Calculated properties

GGA-PBEsol gives Cu2ZnCl4 in P-42m (remark: without LO-TO splitting) a top optical phonon of 283 cm-1.
vdW-DF3-opt1 predicts that Cd4Hg2S3Te2Se in Cm has a calculated band gap of 0.0 eV.
SevenNet-l3i5+D3(BJ) (machine-learned potential) predicts that Be3Hg2ZnTe6 in P3m1 (remark: without LO-TO splitting) has a top optical phonon of 445 cm-1.
GGA-PBEsol gives InSbO3 in R3m (at 3 GPa) a lowest optical phonon at the zone centre (negative if imaginary) of 124.4 cm⁻¹, a mean electronic relative permittivity of 4.616, a long-wavelength refractive index (mean over directions) of 2.148 and a birefringence (extraordinary less ordinary index) of -0.089.
GGA-PBEsol predicts that Ta2HfW3 in Cmmm has a lowest optical phonon at the zone centre (negative if imaginary) of 50.01 cm⁻¹, an electron-phonon coupling constant λ of 0.849 and an electrons' mean free path at 300 K of 5.830 nm.
r2SCAN+SOC predicts that SrCo2In2 in I4/mmm has a density of states within about 0.2 eV of the Fermi level of 0.743 states/eV per atom.
TASK gives Mg4InNbO8 in F-43m a calculated smallest direct gap of 3.996 eV.
GGA-PBEsol gives Zr2Ti3MoC6 in P4/mmm an elastic constant C33 of 561.9 GPa, an elastic constant C44 of 169.0 GPa, a Poisson's ratio (Hill average) of 0.218, a longitudinal speed of sound in a polycrystal of 8.992 km/s, a transverse speed of sound in a polycrystal of 5.399 km/s and an elastic Debye temperature of 801.3 K.
DFT-LDA predicts that MgAuF4 in P21/c (remark: doubtful: it includes the strain energy of another functional's geometry) has an energy of formation of -2.3 eV/atom.
GGA-PBEsol predicts that SrCaPtAl in R3m has a phonon-limited resistivity at 300 K of 34 μΩ cm.
LDA (VWN) predicts that Hf3Zr3Rh4Cu2 in I4/mmm has a density of states within about 0.4 eV of the Fermi level of 0.826 states/eV per atom.
r²SCAN gives Zr3PbO8 in C222 a highest zone-centre vibration of the computed cell of 758.2 cm⁻¹ and an energy of mixing from PbO2 and ZrO2 in the I41/amd structure of 16.41 meV/atom.
GW (G0W0 from r2SCAN) gives MgZn4S5 in R-3m a calculated band gap of 1.3 eV.
revTPSS gives KScTi2O6 in Imm2 (lattice fixed to that of KScHf2O6) a calculated band gap of 2.2 eV.
GGA-PBEsol gives Rb2SrSn2Se4 in C2/m (remark: doubtful) a static permittivity of 16.
r2SCAN+SOC predicts that ZrRuGa in P-62m has a calculated band gap of 0.0 eV.
GGA-PBEsol predicts that Ca2Nb2O7 in C2/m has a static permittivity of 11. Measurements on Ca2Nb2O7 (phase not stated) find a static permittivity of 46.
r2SCAN0 predicts that Zn4SSe2Te in Pmm2 has a calculated band gap of 3.1 eV.
GGA-PBEsol predicts that Rb4GaI5 in I4 has a hole mass (harmonic mean over directions) of 1.724 m_e, a shear modulus (Hill average) of 5.32 GPa, a Young's modulus (Hill average) of 13.80 GPa, an elastic constant C11 of 25.90 GPa and an elastic constant C12 of 6.61 GPa.
PET-OMat-S (machine-learned potential) gives Cd4HgSe5 in I-4m2 (remark: without LO-TO splitting) a top optical phonon of 182 cm-1.
r²SCAN gives Sr2RuGa in R3m (P = 3 GPa) a lattice constant a of 4.213 Å, a lattice constant c of 23.34 Å, a density of 4.805 g/cm³, a mean distance to the nearest neighbour of 2.816 Å, a shortest distance from Ru to its first shell of neighbours of 2.432 Å and a longest distance from Ru to its first shell of neighbours of 2.432 Å.
GGA-PBEsol predicts that BaRu2BGe2 in P4/mmm (remark: without LO-TO splitting) has a top optical phonon of 558 cm-1.
PET-OMat-S (machine-learned potential) gives Li2MgZnSb2 in P-4m2 a volume of 23 Å³/atom.
GGA-PBEsol predicts that In3AlP3Sb in Cm has a bulk modulus of 62 GPa.
r²SCAN gives CaZrPbO5 in P-1 (ε = +2.4% along [100], all other strain components zero) a lowest optical phonon at the zone centre (negative if imaginary) of 50.10 cm⁻¹, a mean electronic relative permittivity of 4.824 and a long-wavelength refractive index (mean over directions) of 2.196.
DFT-LDA gives SrCa2LaNi in P4/mmm a volume of 33 Å³/atom.
LDA (VWN) predicts that WRuNi2 in I4/mmm has a calculated band gap of 0.0 eV.
GGA-PBEsol gives Cs2TiSe3 in Cmcm a bulk modulus of 23 GPa.
GGA-PBEsol gives Tl2At3 in I41/amd a volume of 39 Å³/atom.
RS-DDH gives HgPbCl6 in R-3 a calculated band gap of 1.9 eV.
MACE-MPA-0+D3(BJ) (machine-learned potential) predicts that Cs2P2S5O in Imm2 has a shear modulus (Hill average) of 5.41 GPa, a Young's modulus (Hill average) of 14.08 GPa, a highest zone-centre vibration of the computed cell of 748.5 cm⁻¹, an energy of mixing from CsPS3 and CsPO3 in the Immm structure of 17.68 meV/atom, a Poisson's ratio (Hill average) of 0.302 and a longitudinal speed of sound in a polycrystal of 2.584 km/s.
GGA-PBEsol gives BaTiN2 in P4/nmm an elastic constant C33 of 137.9 GPa, an elastic constant C44 of 35.16 GPa, a Poisson's ratio (Hill average) of 0.314, a longitudinal speed of sound in a polycrystal of 5.593 km/s, a transverse speed of sound in a polycrystal of 2.913 km/s and an elastic Debye temperature of 388.8 K.